Compound; Case; Functional; Remark; Result
amorphous Si2N2O surface with 1.7 NH2/nm², 3.4 OH/nm² and 3.4 NH/nm²; "etch step (*O)Si(OH)3 + H2O(g) → *OH + Si(OH)4(g) (H2O breaking the last Si-O back bond, with a neighbouring group of the surface as the proton's relay; once the site has reacted with 2 H2O), at the Si atom initially coordinated to four O atoms at 1.62, 1.62, 1.63 and 1.63 Å, breaking the 1.62 Å bond, 1.18 nm² supercell"; HSE06-D3(BJ)//r2SCAN+rVV10; "not checked against measurements; one patch of a glass that a learned potential made; one site of one small amorphous model; the surface is metastable, as it has a lower form"; "reactant adsorption energy (negative if bound) -0.48 eV; ΔE_rxn (separated reactants → separated products, best site found) 0.92 eV"
silanol-terminated SiO2(101) in the α-cristobalite structure, α_OH = 4.9 OH/nm² (single silanols only); "reaction O-Co(EtCp)* + H2O → O-Co(OH)* + EtCpH (co-reactant's ligand exchange; following O-H* + Co(EtCp)2 → O-Co(EtCp)* + EtCpH; the grafted Co is bonded to one O and one OH of the surface), slab model with a 1.63 nm² lateral cell"; r2SCAN+rVV10; "not checked against measurements; its electronic state is in doubt"; adsorption energy before reaction (negative if bound) -0.82 eV
InAs(001)-β2(2×4), clean; "reaction In(CH3)3(g) → In(CH3)2* + CH3* (dissociative adsorption; In(CH3)2 goes to the As atom and CH3 to the In atom) at a threefold atom at the trench's edge and the dimer atom that it bears (bare In and bare As), slab model with a 2.96 nm² lateral cell"; RPBE//r2SCAN+rVV10; not checked against measurements; "adsorption energy before reaction (negative if bound) 0.14 eV; energy change on going from the separated reactants to the product -0.37 eV"
clean GaSb(110); "etch step *GaF + HF(g) → *GaF-F + H (on 1 Sb), where F is shared with Ga (HF splitting its H-F bond; once the site has reacted with 1 HF), simulation box with 1.58 nm² in-plane area"; HSE06-D3(BJ)//r2SCAN+rVV10; not checked against measurements; "reactant adsorption energy (negative if bound) -0.68 eV; E_rxn (product minus isolated reactants) -0.24 eV"